Calculated properties

| formula | symmetry | method | remark | density of states within about 0.4 eV of the Fermi level [states/eV per atom] | energy of mixing from Hf2Co2Zn and Zr2Co2Zn in the Immm structure [meV/atom] |
|---|---|---|---|---|---|
| ordered Hf1.5Zr0.5Co2Zn | No. 5 | PBEsol | doubtful: it relaxed to a cell whose proportions differ from the given one's by over 8% | 0.849 | 0.867 |